TPSS run on K2HgTiSe4 [I-42m, tetragonal] finished: hole mass (harmonic mean over directions) = 1.215 m_e
DFT (r2SCAN) run on LiS [I4/mmm, tetragonal] finished: hole mass (harmonic mean over directions) = 0.805 m_e